First-principles data

Calculations on the reaction H* + H* → H2(g) (recombinative desorption) at two top atoms that face each other across a trough (Ga-H and As-H) on otherwise unpassivated GaAs(110) surface (1.35 nm² cell) with r2SCAN+rVV10 yield a change in activation barrier due to zero-point energy of -0.10 eV and a ΔZPE of reaction (to separated products) of -0.11 eV.
Calculations on the etch step (*Ge)(*Si)(*SiH)GeH + HCl(g) → (*Ge)(*Si)GeHCl + *SiH2 (HCl breaking the Ge-Si dimer bond) on (100) surface of Si0.5Ge0.5 in the 2×1 reconstruction with one H at each end of every dimer (at the Ge that starts bonded to H at 1.54, Si at 2.40, Si at 2.46 and Ge at 2.44 Å, whose 2.46 Å bond breaks, 1.22 nm² cell) with r2SCAN+rVV10 (remark: one random arrangement of the alloy) yield a zero-point energy term ΔZPE in the reaction barrier from the adsorbed state of -0.06 eV, a ZPE(TS) − ZPE(separated reactants) of -0.04 eV, a vibrational zero-point correction to ΔE_ads of the unreacted molecule of 0.03 eV and a ZPE correction to ΔE_rxn (product relative to separated reactants) of 0.06 eV.
Calculations on the reaction O-Ge(OMe)3* + Sb(SiMe3)3 → O-Ge(OMe)2(Sb(SiMe3)2)* + SiMe3(OMe) (ligand swap with a co-reactant; following O-H* + Ge(OMe)4 → O-Ge(OMe)3* + MeOH; the grafted Ge is bonded to one O of the surface) on α-cristobalite SiO2(101) with 4.9 Q3 silanols (single Si-OH) per nm² (1.63 nm² cell) with r2SCAN+rVV10 yield a ZPE shift of the forward reaction barrier, from the adsorbed state of -0.02 eV, a ΔZPE of the transition state relative to the separated reactants of -0.02 eV, a zero-point vibrational contribution to ΔE_ads in the pre-reaction state of 0.00 eV and a ZPE contribution to the overall reaction energy, with reactants and products both at infinite separation of 0.01 eV.
Calculations on the etch step (*N)3SiF + HF(g) → (*N)2SiF2 + *NH (HF breaking the Si-N back bond) on β-Si3N4(10-10) with 4.5 NH2 and 4.5 NH per nm² (1.32 nm² cell) with r2SCAN+rVV10 yield a zero-point energy term ΔZPE in the reaction barrier from the adsorbed state of -0.04 eV, a ZPE(TS) − ZPE(separated reactants) of 0.01 eV, a vibrational zero-point correction to ΔE_ads of the unreacted molecule of 0.06 eV and a ZPE correction to ΔE_rxn (product relative to separated reactants) of 0.12 eV.